Simulation summary

## HfZrTiRuN4 in P2/m, (1+1) SL
PBEsol results
electronic density of states near the Fermi level (within about 0.4 eV): 0.593 states/eV per atom

## TaMoVCrC2 in Pm, (2+2) SL
HSE06 results
remark: doubtful: differences from other cells or methods may come from unequal k-meshes, smearings or other settings
electronic density of states near the Fermi level (within about 0.4 eV): 0.429 states/eV per atom